{"compound": "BaO6SrTi2", "space_group": "Fm-3m", "method": "HSE06+D3(BJ)", "remark": "doubtful: it includes the strain energy of another functional's geometry", "ΔH_mix relative to SrTiO3 (I4/mcm) and BaTiO3 (I4/mcm) [meV/atom]": 7.115}